compound; space group; case; theory; result
Nb5Ir7; Pmm2; neutral Nb vacancy (V_Nb) (site 1 of 3), supercell of 24 atoms; HSE06; density of states within about 0.4 eV of the Fermi level 0.607 states/eV per atom
Ca3Cu8Ga3; P-1; neutral Cu vacancy (next to 3 Ca, 3 Cu and 4 Ga), 28-atom cell; PBEsol; density of states within about 0.4 eV of the Fermi level 0.438 states/eV per atom
Ti2InN; R3m; neutral In vacancy (V_In), supercell of 28 atoms; LDA; density of states within about 0.4 eV of the Fermi level 0.652 states/eV per atom
FePtNi4; P2/m; -; HSE06; "density of states within about 0.4 eV of the Fermi level 0.322 states/eV per atom; spin polarisation near the Fermi level -40.28 %; largest spin moment on one atom 3.581 μB"
Sc6PtTe2; P31m; -; HISS; density of states within about 0.4 eV of the Fermi level 0.712 states/eV per atom
RuCo2AlC; P4/mmm; -; HSE06; "density of states within about 0.4 eV of the Fermi level 0.231 states/eV per atom; spin polarisation near the Fermi level 27.15 %; largest spin moment on one atom 1.457 μB"
Ba2Pt3PdZn4; P-4m2; neutral H interstitial defect (H_i), supercell of 30 atoms; PBEsol; density of states within about 0.4 eV of the Fermi level 0.349 states/eV per atom
Ca4Al3Si; Pmm2; neutral H interstitial defect (H_i), supercell of 32 atoms; AM05; density of states within about 0.4 eV of the Fermi level 0.582 states/eV per atom
Au5Sn; R32; -; AM05; density of states within about 0.4 eV of the Fermi level 0.281 states/eV per atom
Nb2Ru; I4/mmm; neutral N interstitial defect (N_i), supercell of 27 atoms; PBEsol; density of states within about 0.4 eV of the Fermi level 0.824 states/eV per atom
Ta3NbV2C6; P4mm; neutral C vacancy (next to 1 Nb and 5 Ta), 48-atom cell; r²SCAN; density of states within about 0.4 eV of the Fermi level 0.439 states/eV per atom
Ir7In; Fm-3m; neutral Ir vacancy (next to 2 In and 10 Ir), 32-atom cell; optB88-vdW; density of states within about 0.4 eV of the Fermi level 0.848 states/eV per atom
VSi2; P3212; Pb substituting for V, 1 in 9; AM05; density of states within about 0.4 eV of the Fermi level 0.444 states/eV per atom
Ga2Al3N3P2; R3m; In dopant on an Al site (In_Al) (next to 1 N), site fraction 1/12; optB88-vdW; density of states within about 0.4 eV of the Fermi level 0.083 states/eV per atom
Zr2AgAl; P4/mmm; neutral Zr-on-Ag antisite (Zr_Ag), supercell of 32 atoms; PBEsol; density of states within about 0.4 eV of the Fermi level 0.781 states/eV per atom
MgSc4In3; Pmma; -; HSE06; density of states within about 0.4 eV of the Fermi level 0.517 states/eV per atom
A15 V3Pt; -; Al dopant on a Pt site (Al_Pt), x_Al = 25%; PBEsol; density of states within about 0.4 eV of the Fermi level 1.066 states/eV per atom
Zr6PtSb2; P31m; -; HSE06; density of states within about 0.4 eV of the Fermi level 0.491 states/eV per atom
Cu (copper); -; -; r2SCAN+SOC; density of states within about 0.4 eV of the Fermi level 0.283 states/eV per atom
LaIr2Zn2B; P4/mmm; Y dopant on a La site (Y_La), site fraction 1/4; HSE06; density of states within about 0.4 eV of the Fermi level 0.229 states/eV per atom
NbAu2; P6/mmm; Na dopant on a Nb site (Na_Nb), site fraction 1/9; HSE06; density of states within about 0.4 eV of the Fermi level 0.322 states/eV per atom
PtZn3; C2/m; neutral Zn vacancy (V_Zn) (site 1 of 3), supercell of 32 atoms; r²SCAN; density of states within about 0.4 eV of the Fermi level 0.291 states/eV per atom
Sr2Ca4La; P3m1; neutral Sr-on-La antisite (Sr_La), supercell of 28 atoms; MGGAC; density of states within about 0.4 eV of the Fermi level 1.124 states/eV per atom
NbO (niobium monoxide); Pm-3m; -; PBEsol+U; density of states within about 0.4 eV of the Fermi level 0.408 states/eV per atom